{"compound": "BaGd₂NiO₅", "space_group": "Immm", "method": "r2SCAN meta-GGA", "calculated band-gap energy [eV]": 2.14}
{"compound": "Hf2NbWC4", "space_group": "Pmmn", "method": "r2SCAN meta-GGA", "magnetic moment [μB/atom]": 0.00}
{"compound": "HfNiSi", "space_group": "Pnma", "method": "r2SCAN meta-GGA", "RMS Fermi velocity vF,rms [10⁵ m/s]": 2.59, "plasma frequency for light polarized along a [eV]": 1.02, "plasma frequency along the b axis [eV]": 1.22, "plasma energy along the c direction [eV]": 1.08}
{"compound": "Zr8O2N3", "space_group": "C2/m", "system": "(100) surface", "method": "r2SCAN meta-GGA", "vacuum work function [eV]": 4.29}
{"compound": "SrNiO₃ (strontium nickelate)", "space_group": "P6₃cm", "method": "r²SCAN+U", "magnetic moment [μB/atom]": 0.00}
{"compound": "LiSn₄Se₈", "space_group": "R-3m", "method": "r2SCAN meta-GGA", "calculated band-gap energy [eV]": 0.00}
{"compound": "HfW₂O₆", "space_group": "P2₁/c", "method": "r2SCAN meta-GGA", "mean atomic volume [Å^3/atom]": 11.6}
{"compound": "Lu₈O₁₁", "space_group": "P1", "system": "(3-11) facet", "method": "r2SCAN meta-GGA", "surface energy γ [J m⁻²]": 1.09}
{"compound": "RhCu₁₂Ga₃", "space_group": "P4/mmm", "method": "r2SCAN meta-GGA", "density [g/cm^3]": 9.19, "ΔE vs. competing phases [meV/atom]": 60, "E_coh [eV/atom]": 3.88, "DOS at the Fermi level [per eV per atom]": 0.32}
{"compound": "Ti₅C₄N", "space_group": "R-3m", "method": "r2SCAN meta-GGA", "density [g/cm^3]": 5.00, "ΔE vs. competing phases [meV/atom]": 8, "E_coh [eV/atom]": 7.05, "DOS at the Fermi level [per eV per atom]": 0.20}
{"compound": "Rb₃Sc₂AlF₁₂", "space_group": "P3₁", "method": "r2SCAN meta-GGA", "ΔEf [eV/atom]": -3.80}
{"compound": "RbNdMo2O8", "space_group": "Pbcn", "method": "HSE06 hybrid DFT", "remark": "4f levels left out", "calculated minimum direct energy gap [eV]": 5.11}
{"compound": "Be2GaAlSbAsTe2", "space_group": "R3m", "method": "G0W0 with spin-orbit coupling", "calculated band-gap energy [eV]": 1.37}
{"compound": "PbGd₈O₁₃", "space_group": "P2₁/m", "method": "r2SCAN meta-GGA", "remark": "the magnetic order is undecided", "largest local moment [μ_B]": 6.84, "saturation magnetization [T]": 0.00, "energy by which FM order is favored over the best competing order [meV per magnetic atom]": -4.3}
{"compound": "Ta2WCo3Ga2As", "space_group": "C222", "method": "HSE06 hybrid DFT", "calculated band-gap energy [eV]": 0.98}
{"compound": "Ni2Ir5Pt2", "space_group": "P-3m1", "system": "(0001) surface, slab: large", "method": "RPBE", "H adsorption energy (RPBE) [eV]": -0.05, "O adsorption energy (RPBE) [eV]": 2.22, "RPBE adsorption energy difference E_ads(H) − E_ads(O) [eV]": -2.27}
{"compound": "AlSiCN", "space_group": "Pca2₁", "method": "r2SCAN meta-GGA", "ΔEf [eV/atom]": -0.94}
{"compound": "V₃Mn₅Si₁₆", "space_group": "P222", "method": "r2SCAN meta-GGA", "magnetic moment [μB/atom]": 0.00}
{"compound": "TmNi₄P₂", "space_group": "P4₂/mnm", "method": "r2SCAN meta-GGA", "remark": "4f levels left out", "calculated band-gap energy [eV]": 0.00}
{"compound": "MgMnO₃", "space_group": "R-3", "method": "HSE06 hybrid DFT", "ΔEf [eV/atom]": -2.17}
{"compound": "Ba₂₄AgN₈F₂₃", "space_group": "Cm", "system": "(20-1) facet", "method": "r2SCAN meta-GGA", "remark": "may be polar", "surface energy γ [J m⁻²]": 0.27}
{"compound": "FeRuIrGe", "space_group": "F-43m", "method": "r2SCAN meta-GGA", "largest local moment [μ_B]": 3.34, "saturation magnetization [T]": 0.99, "abs((N_↑ − N_↓)/(N_↑ + N_↓)) at EF [%]": 62, "energy by which FM order is favored over the best competing order [meV per magnetic atom]": 112}
{"compound": "GdSb₈(BF₄)₇F₃₆", "space_group": "Pm", "system": "(100) facet", "method": "r²SCAN+rVV10", "surface energy γ [J m⁻²]": 0.11}
{"compound": "CsZr₉Bi₆N₆", "space_group": "P31m", "method": "r2SCAN meta-GGA", "magnetic moment [μB/atom]": 0.00}